Computed values

crystal, case, functional, remark, result
amorphous-phase Ga2O3, "reaction Ga-O + NH3 → Ga-NH2 + H-O of one molecule with one Ga-O bond, breaking one 1.79 Å bond picked so that both TS and product lie low in energy, where the target Ga has 4 bonds to O and the outgoing O has 2 to Ga meeting at 103°", PBE0-D3(BJ) on r²SCAN+rVV10 geometries, "barely checked against measurements; a learned potential made the glass; other bonds change too; probably about 0.2 eV too low, to judge by coupled cluster on molecules; the search is unsure in glasses with a metal; the attacked bond doesn't fully break; includes a lasting rearrangement of the glass", transition-state energy (relative to the free gas and the empty glass) -0.21 eV
amorphous SiO2 with one OH group to six Si (modelled as Si36O75H6), "reaction Si-OH + HBr → Si-Br + H2O of one molecule with one Si-OH bond, at one 1.61 Å bond picked for a low transition state, with the attacked Si bonded to 4 O, and the leaving O to 1 H and 1 Si at an angle of 125° to the bond", PBE0-D3(BJ) on r²SCAN+rVV10 geometries, "barely checked against measurements; the glass is a bond-switching model; probably about 0.2 eV too low, to judge by coupled cluster on molecules; the highest of 2 saddles", transition-state energy (relative to the free gas and the empty glass) 0.57 eV; activation barrier (from the molecule's lowest state beside the bond) 0.74 eV